DFT results

Nb5AlSn2(1 0 1) surface (I4/mcm)
functional: r2SCAN
vacuum work function: 4.09 eV

Pd4AuB(1 1 0) surface (C2/m)
functional: r2SCAN
vacuum work function: 4.78 eV

NdRu2B2(1 1 1) surface (Fddd)
functional: r2SCAN
vacuum work function: 3.09 eV

La2Al7(10-11) surface (P-3m1)
functional: r2SCAN
vacuum work function: 4.11 eV